DFT-PBEsol predicts that TiIrPd2Si4 (Pm) has an electronic density of states near the Fermi level (within about 0.2 eV) of 0.284 states/eV per atom.